Simulation summary

With r2SCAN on r2SCAN+rVV10 geometries, we obtain for a surface O atom (bonded to Si, and to Nb of the adsorbate; 0.2 Å below the adsorbate-free surface's top heavy atom) beside the adsorbed product of the step O-H* + O-NbF4* → (O)2NbF3* + HF (earlier: NbF5 monomer binds at O-H and loses F as HF) on am-SiO$_{2}$ with a surface OH concentration of 4.1 per nm² (coverage 0.69 per nm²) (remark: one small patch, and a learned potential made the glass; the surface is metastable, as it has a lower form; the product may have lower forms) a ground-state QTAIM charge of O of -1.33 e and a Bader atomic charge q(O) in the core-hole final state, hole charge counted of -0.79 e.
With r2SCAN+rVV10, we obtain for the band of the S-H stretch of weakly hydrogen-bonded SH2 bonded to Zn (the lower in wavenumber of 2 such; one mode per cell) at the reacting site before the step S-H* + HfCl4 → S-HfCl3* + HCl on cubic (zinc-blende) ZnS(110) with H$_{2}$S adsorbed two-thirds molecularly and one-third dissociatively as SH and H, at one molecule per surface Zn site (1.2 nm² cell) (remark: rough for a hydrogen-bonded group) an anharmonic frequency (Morse estimate) of 2176 cm-1.
Calculations on AlClF adsorbed on Al-terminated D023-ZrAl3(110) with rev-vdW-DF2 (remark: this method missed its lab check) yield a ΔE$_{form}$ (ref. Al(s), HCl(g), HF(g), H$_{2}$(g)) of -3.66 eV.
With DFT (r2SCAN), we obtain for Ti diffusion along the coincidence interface of Mo(110) with Si-terminated 3C-SiC(111) (matched at 6:5 surface cells, rotated by 19.5°, SiC strained by 2.3% and 0.2%) (remark: this method missed its lab check; an idealized interface) a substitutional Ti energy relative to the most stable Ti site there of 0.00 eV and an energy penalty for Ti as an interstitial or interstitialcy relative to its most stable state there of 1.81 eV.